{"formula": "FrRbAs3", "sg": "Fmmm", "xc": "r²SCAN+rVV10 shifted to the HSE06 gap", "direct absorption at 589 nm [per μm]": 27}
{"formula": "Ga2Te2Se", "sg": "Cc", "xc": "r²SCAN+rVV10 and r²SCAN", "hole polaron mass [m_e]": 0.43}
{"formula": "LaNiTeO6", "sg": "C2", "xc": "r²SCAN+U", "rms displacement along one axis at 0 K (La) [Å]": 0.035, "rms displacement along one axis at 0 K (Ni) [Å]": 0.036, "rms displacement along one axis at 0 K (Te) [Å]": 0.029, "rms displacement along one axis at 0 K (O) [Å]": 0.057}
{"formula": "MnV(PO4)2F2", "sg": "P-1", "xc": "r²SCAN+U", "rms displacement at 298 K (P, a) [Å]": 0.071, "rms displacement at 298 K (P, b) [Å]": 0.066, "rms displacement at 298 K (P, c) [Å]": 0.069, "rms displacement at 298 K (O, a) [Å]": 0.090, "rms displacement at 298 K (O, b) [Å]": 0.090, "rms displacement at 298 K (O, c) [Å]": 0.095}
{"formula": "Pnnm FeP2 (001)/Pbca ZnAs (001) heterojunction", "xc": "r²SCAN+rVV10 with HSE06 band edges", "valence offset (film less substrate) [eV]": -0.48, "conduction offset (film less substrate) [eV]": 0.15}
{"formula": "Sr2Ir2Ga", "sg": "C2/c", "xc": "r²SCAN", "field gradient Vzz (Ir) [×10²¹ V/m²]": -25.0, "field gradient's asymmetry (Ir)": 0.39}
{"formula": "Rb3OsCl8", "sg": "P6_3mc", "case": "recoil-free γ-ray resonance absorption by osmium-189", "xc": "r²SCAN+rVV10", "quadrupole coupling (Os) [mm/s]": -3.84, "field gradient Vzz (Os) [×10²¹ V/m²]": -5.39, "field gradient's asymmetry (Os)": 0.00}
{"formula": "Zr5Au3", "sg": "P6_3/mcm", "case": "recoil-free γ-ray resonance absorption by gold-197", "xc": "r²SCAN", "quadrupole splitting (Au) [mm/s]": 2.31, "field gradient Vzz (Au) [×10²¹ V/m²]": 21.5, "field gradient's asymmetry (Au)": 0.28}
{"formula": "Ca2V2O7", "sg": "C2/m", "case": "Mo at the vanadium position (Mo_V), defect formation energy minimized over growth conditions", "xc": "r²SCAN with HSE06 band edges", "formation energy with Fermi level in mid gap [eV]": -0.48}
{"formula": "Lu2WO6", "sg": "P2_12_12_1", "case": "antisite W on the Lu sublattice (WLu), 4a (0.01, 0.1, 0.47)", "xc": "r²SCAN with HSE06 band edges", "remark": "further charges may be stable", "emission width at 300 K (hole capture at charge +2) [eV]": 0.63}
{"formula": "Ra2TaMoO6", "sg": "Fm-3m", "xc": "r²SCAN + spin-orbit coupling", "orbital moments (spins along c, Ta) [μB]": -0.009, "orbital moments (spins along c, Mo) [μB]": -0.067, "orbital moments (spins along a, Ta) [μB]": -0.001, "orbital moments (spins along a, Mo) [μB]": -0.065}
{"formula": "V2CrMn", "sg": "Fm-3m", "xc": "r²SCAN", "shear modulus [GPa]": 60.1, "Young's modulus [GPa]": 154, "Poisson ratio": 0.28, "universal anisotropy index": 1.3}
{"formula": "Tl8HgO4", "sg": "C2/m", "xc": "r²SCAN+rVV10", "field gradient Vzz (Hg) [×10²¹ V/m²]": -5.46, "field gradient's asymmetry (Hg)": 0.53, "quadrupole coupling size (Hg) [MHz]": 51.1, "highest NQR line (Hg) [MHz]": 26.7}
{"formula": "BaIrAl2", "sg": "R-3m", "xc": "r²SCAN", "field gradient Vzz (Ir) [×10²¹ V/m²]": 15.3, "field gradient's asymmetry (Ir)": 0.00}
{"formula": "La5IrAu2", "sg": "Pbam", "xc": "r²SCAN", "field gradient Vzz (Ir) [×10²¹ V/m²]": -9.32, "field gradient's asymmetry (Ir)": 0.17, "quadrupole coupling size (Ir) [MHz]": 184, "highest NQR line (Ir) [MHz]": 92.4, "field gradient Vzz (Au) [×10²¹ V/m²]": -27.8, "field gradient's asymmetry (Au)": 0.38}
{"formula": "L12 Ni3Sn", "sg": "Pm-3m", "case": "neutral Sn vacancy, Sn-rich", "xc": "r²SCAN", "remark": "ends as Ni on Sn's site, 4.5 Å from a vacancy of Ni", "defect formation energy [eV]": 2.3}
{"formula": "MnCoSi2", "sg": "P21", "xc": "r²SCAN + spin-orbit coupling", "magnetic anisotropy constant [MJ/m³]": 0.29, "magnetic anisotropy energy [meV per magnetic atom]": 0.080, "magnetic anisotropy field [T]": 1.3, "magnetic hardness parameter": 1.12, "bound on the energy product [kJ/m³]": 58}
{"formula": "Nb3Mn2Fe", "sg": "P4/mmm", "xc": "r²SCAN + spin-orbit coupling", "magnetic anisotropy constant [MJ/m³]": 0.19, "magnetic anisotropy energy [meV per magnetic atom]": 0.10}
{"formula": "K7CaGd2B15O30", "sg": "R32", "xc": "r²SCAN + spin-orbit coupling", "orbital moments (spins along c, Gd) [μB]": 0.016, "orbital moments (spins along a, Gd) [μB]": 0.016}
{"formula": "CoAgZn2", "sg": "P4/mmm", "xc": "r²SCAN", "remark": "With all its spins parallel, the crystal lies 89 meV per spin above this order in r2SCAN, which is far less than in the model. So its spins don't follow the model, and none of these values can be relied on", "Neel temperature [K]": 350, "slowest magnon speed [km/s]": 35}
{"formula": "Ca8Pd5Au", "sg": "I-4", "xc": "r²SCAN", "field gradient Vzz (Au) [×10²¹ V/m²]": -9.07, "field gradient's asymmetry (Au)": 0.00, "quadrupole coupling size (Au) [MHz]": 120, "highest NQR line (Au) [MHz]": 60.0}
{"formula": "ZnSe/ZnS0.6875Te0.3125 on GaAs(001)", "xc": "HSE06 + spin-orbit coupling", "remark": "the hole barrier from the first layer into the second missed its lab check", "electron barrier from the first layer into the second [eV]": 0.208}
{"formula": "amorphous Se0.79Sb0.21", "xc": "HSE06", "remark": "a learned potential made the glass; the network and its density may be an artifact of the potential", "calculated gap without tail states [eV]": 2.049}
{"formula": "chalcopyrite ZnSnN2", "sg": "I-42d", "case": "Gd on Zn's site, in equilibrium with the phases into which the crystal would decompose", "xc": "r²SCAN with HSE06 band edges", "remark": "further charges may be stable", "formation energy with Fermi level in mid gap [eV]": 0.44}
{"formula": "EuZrSe3", "sg": "Pnma", "xc": "r²SCAN+U", "Curie Weiss temperature [K]": 2.4}
{"formula": "BaFe(AsO4)2", "sg": "C2/m", "xc": "r²SCAN + spin-orbit coupling", "orbital moments (spins along [−0.10 0.04 1], Fe) [μB]": 0.004, "orbital moments (spins along [−0.01 1 −0.02], Fe) [μB]": 0.002}
{"formula": "ZnGaAlF6", "sg": "P312", "xc": "r²SCAN", "rms displacement along one axis at 0 K (Zn) [Å]": 0.048, "rms displacement along one axis at 0 K (Ga) [Å]": 0.066, "rms displacement along one axis at 0 K (Al) [Å]": 0.050, "rms displacement along one axis at 0 K (F) [Å]": 0.067}
{"formula": "β-GaS", "case": "p-type carriers", "xc": "HSE06 + spin-orbit coupling", "Seebeck coefficient at 900 K (doping 1e+21 per cm³) [μV/K]": 80}
{"formula": "Sr5MgZn2", "sg": "I4/mcm", "xc": "r²SCAN", "field gradient Vzz (Mg) [×10²¹ V/m²]": -0.49, "field gradient's asymmetry (Mg)": 0.25, "quadrupole coupling size (Mg) [MHz]": 2.36, "highest NQR line (Mg) [MHz]": 0.699, "field gradient Vzz (Zn) [×10²¹ V/m²]": -3.69, "field gradient's asymmetry (Zn)": 0.24}
{"formula": "LaIrZn3", "sg": "Cmcm", "xc": "r²SCAN", "field gradient's asymmetry (La)": 0.88, "field gradient Vzz (Ir) [×10²¹ V/m²]": 26.7, "field gradient's asymmetry (Ir)": 0.06}
{"formula": "ZnSn0.625Ge0.375P2", "sg": "I-42d", "case": "random alloy", "xc": "HSE06", "calculated gap bowing [eV]": 0.73}
{"formula": "F-43m ZnS(110) on R-3m GeSb2Te4(0001)", "xc": "r²SCAN+rVV10 with HSE06 band edges", "remark": "this method missed its lab check", "conduction offset (film less substrate) [eV]": 1.36}